## Σ13 (431)[-111] symmetric tilt grain boundary in diamond-cubic Ge
r²SCAN results
remark: from thin grains and few k-points, so it can be tenths of an eV off
highest occupied level relative to the bulk valence band maximum: -0.07 eV
lowest empty level relative to the bulk conduction band minimum: 0.10 eV